Q: What does HSE06 on r2SCAN+rVV10 geometries give for polar o-HfO<sub>2</sub> with 6.25% of the cations replaced by Er and 1.56% of the O sites left vacant as compensation ((111) layer under equibiaxial strain of +2%, one Hf<sub>30</sub>Er<sub>2</sub>O<sub>63</sub> special quasi-random cell, domain-wall-free switching through Pbcm with oxygen displaced across the cation layers) (remark: 4f levels left out)?
A: The theoretical band gap (at the transition state) is 4.88 eV.

Q: What does PBEsol ΔSCF on r2SCAN+rVV10 geometries give for a surface O atom (bonded to H and Zr, and to Zn of the adsorbate; 0.3 Å below the adsorbate-free surface's top heavy atom) beside the adsorbed product of the step O-H* + ZnEt2 → O-ZnEt* + C2H6 on (-111)-oriented monoclinic ZrO<sub>2</sub> with a hydroxylated surface holding 2.3 terminal OH, 2.3 bridged OH and 2.3 H<sub>2</sub>O per square nanometre (adsorbed at an areal density of 0.75/nm²) (remark: its lab check passed, but had no case like this; the product may have lower forms)?
A: The O 1s binding energy (referenced to the vacuum level of the adsorbate-free surface, calibrated to one measured line) is 536.23 eV and the O 1s BE shift from the substrate signal is 1.57 eV.

Task: estimate the DFT-HSE06 result for Se at the O position in PbZrO<sub>3</sub> in Pbam (4f site with 2 Zr neighbours at a mean 2.05 Å) (remark: a charge may not be stable; a lower state may be missing; the host's gap is unsure).
Answer: (0/4-) thermodynamic transition level above the valence band edge 3.64 eV and (0/4-) thermodynamic transition level below the conduction band edge 0.29 eV

Q: What does HSE06+D3(BJ) give for a NH-decorated O vacancy near the interface of amorphous SiO<sub>2</sub> on a MoS<sub>2</sub> monolayer (depth in a-SiO<sub>2</sub> = 1.8 Å, relative to interface 1) (remark: one site in one model)?
A: The total spin magnetisation in charge state 0 is 0.00 Bohr magnetons.